Calculated properties

TiN(111), with a full layer of O in the places of the next N, and H on one O in three, reaction O-H* + HfCpCl3 → O-Hf(C5H5)Cl2* + HCl (HfCpCl3 = trichloro(cyclopentadienyl)hafnium), 0.93 nm² cell, gas at 10 Pa by transition-state theory on rev-vdW-DF2//r2SCAN+rVV10 (remark: this method missed its lab check on sticking probabilities; a lower path may exist; other bonds change too) → Arrhenius activation energy of the reaction from the adsorbed state at 250 °C 0.73 eV, log10 k_fwd (k_fwd in s⁻¹, adsorbed reactant) at 250 °C 4.8, log10(k_−1/s⁻¹) for the reverse step at 250 °C 2.2, log10 γ (γ = reaction probability per collision) at 250 °C -6.3
Mo(NH2)Cp2 adsorbed on Mo/N-terminated β-Mo2N(001) by rev-vdW-DF2 → max. C-C bond length (adsorbate) 1.50 Å, max. C-H bond length (adsorbate) 1.16 Å, molybdenum–nitrogen bond length in the adsorbate 2.16 Å
bare Mo(110), MoOCl4 adsorbed on a full inhibitor layer of (dimethylamino)trimethylsilane (bound by SiMe3(NMe2) → SiC5H14N* + ½ H2; 2.0 per nm²), 1.54 nm² cell by r2SCAN+rVV10 (remark: the inhibitors move aside, over an unknown barrier) → shortest distance from the molecule's Cl to the surface's Mo 2.55 Å, elevation of the precursor's Mo above the highest non-hydrogen atom of the undisturbed layer -1.0 Å, q_Bader of the adsorbed molecule -1.51 e
cyclo[C(CHCH2)CCCHCH]* ⟶ cyclo[C(CHCH)CCCHCH]* + H* on NiSi2(111) with Si termination by harmonic transition-state theory on RPBE//rev-vdW-DF2 → log10 of the rate constant of the forward reaction in s⁻¹ at 200 °C 3.6, log10 of the rate constant of the forward reaction in s⁻¹ at 300 °C 5.3, log10 of the rate constant of the forward reaction in s⁻¹ at 400 °C 6.6, log10 of the reverse reaction rate per site in s⁻¹ at unit coverages and 300 °C 4.5
gas-phase dissociation Ni(C2Me2)(CO)3⁺ → Ni(CO)3 + MeC≡CMe⁺, C2Me2: 2-butyne by ωB97M-V//ωB97X-D3(BJ) (remark: not checked against measurements; the double hybrid and the other functionals disagree) → energy of dissociation at 0 K 3.09 eV
4H-silicon carbide (space group P6_3mc, no. 186), interstitial carbon neighboring interstitial carbon, 4H polytype, charge +1, spin 1/2, about Cs symmetry, nucleus: C with 2 C at 1.32 to 1.39 Å and 1 Si at 1.78 Å, part of the defect and with the most spin by HSE06 hybrid DFT → carbon-13 contact hyperfine coupling 8.87 MHz, ¹³C anisotropic hyperfine parameter b (A∥ = a + 2b) 26.5 MHz, Voronoi spin population of the atom 0.209 electrons, integrated s spin density inside the atomic PAW sphere 0.006 electrons, Np↑ − Np↓ in the atom's PAW sphere 0.142 electrons
amorphous Al2O3 substrate (OH coverage 7.2 nm⁻²) on which Mo(C6H6)2 has reacted to give surface-bound Mo(C6H6) and free C6H6, reaction Mo(C6H6)* + H2 → Mo(H2)* + C6H6 (with the co-reactant's H-H bond parted), 1.11 nm² cell by optB88-vdW//r2SCAN+rVV10 (remark: not checked against measurements; a higher saddle may lie on the way; a lower path may exist; a spin crossing wasn't calculated; one patch of a glass that a learned potential made; the precursor's own reaction is doubtful; the products lie above the transition state; the slab has a lower form) → activation energy from the adsorbed state 0.52 eV, saddle-point energy relative to the isolated reactants 0.22 eV
the aqueous cleavage of the Si-N bond of Si(NHSiH3)(NH2)2-NH2 (a cluster model of silicon nitride) by water, 3 further explicit waters, in pure water, associative path by ωB97M-V/C-PCM//B3LYP-D4 (remark: this method missed its lab check; the change with temperature is unreliable; ωB97M-V's Si-N barriers are far below those from measured etch rates) → log10 of the Eyring rate constant per bond (s⁻¹) in pure water at 80 °C -0.5, log10 of the Eyring rate constant per bond (s⁻¹) in pure water at 160 °C 0.5
SiIOH adsorbed on the Si-terminated Mo5Si3(110) surface by rev-vdW-DF2 (remark: this method missed its lab check) → formation energy with H2O(g), SiH4(g), HI(g) and H2(g) as reference species -2.70 eV
Si(100)-(2×1):H with one H per dimer atom, reaction SnCl4 → SnCl3* + Cl* (opening one of the surface's Si-Si bonds), 1.18 nm² cell, gas at 10 Pa by transition-state theory on r2SCAN+rVV10 (remark: this method missed its lab check on sticking probabilities; other bonds change too; with estimated vibrations) → log10 of the net turnover frequency in s⁻¹ at 150 °C, neglecting competing reactions -12.1, log10 of the net turnover frequency in s⁻¹ at 250 °C, neglecting competing reactions -9.7, log10 of the net turnover frequency in s⁻¹ at 350 °C, neglecting competing reactions -8.1, log10 of the net turnover frequency in s⁻¹ at 450 °C, neglecting competing reactions -7.2
a-In–Ga–Zn–O with cation ratio In:Ga:Zn = 1:4:1, O atom (bonded to 1 In and 2 Ga at 1.82 to 2.08 Å), defect-free, quenched sample 1 by LAK on r2SCAN geometries (remark: such values missed their lab check; a learned potential made the glass) → ¹⁷O quadrupole coupling constant (C_Q) 4.78 MHz
SiBr2N(CH3)2* → N(CH3)2* + SiBr2* on the Si-terminated TiSi(210) surface (b < c < a) by r2SCAN+rVV10//rev-vdW-DF2 (remark: not checked against measurements) → reaction energy relative to isolated adsorbed species, without coadsorbate interactions 0.32 eV
aqueous equilibrium [CoCl3(H2O)3]⁻ + Cl⁻ ⇌ [CoCl4]²⁻ + 3 H2O by PBE0-D3(BJ)/SMD//B3LYP-D4 with no outer waters (remark: the same calculation in ωB97M-V/SMD missed its lab check; the method's mean absolute error on like measurements is 8.8 log units) → common logarithm of the equilibrium binding constant at 25 °C 11.6
Br-covered Pt(111) at a coverage of 11.2 Br atoms/nm², starting from the clean surface, reaction Br(g) → Br(surface), 0.80 nm² cell by rev-vdW-DF2//r2SCAN+rVV10 (remark: r2SCAN+rVV10 missed its lab check; a rebuilt layer, which a real surface needn't reach; r2SCAN+rVV10's magnetism here may be an artefact) → integral reaction energy at this coverage, averaged from zero coverage -2.27 eV
Ca-doped polar orthorhombic Hf0.5Zr0.5O2 (Pca2₁) with Ca on 6.25% of cation sites and charge-compensating vacancies on 3.12% of O sites, stress-free, one quasi-random Hf15Zr15Ca2O62 cell, uniform polarization reversal through the tetragonal structure by r2SCAN+rVV10 (remark: this method missed its lab check; the tetragonal structure is distorted; real films switch at far lower fields) → intrinsic coercive field from max. dE/dP along the path, forward switching 11.6 MV/cm, intrinsic switching field from the maximum slope of the energy path, backward 9.3 MV/cm
the reaction Zn(C2H5)(dmap)* → Zn(C2H5)* + dmap* on Cu(111), dmap: 1-dimethylamino-2-propoxide by rev-vdW-DF2 (remark: DFT didn't follow the whole path) → Zn-N bond length in the transition state (breaking bond) 3.06 Å, TS imaginary mode frequency with a frozen slab (absolute value) 36 cm-1, q_ads(TS), net Bader charge -0.36 e, zero-point vibrational energy correction to the forward reaction barrier -0.01 eV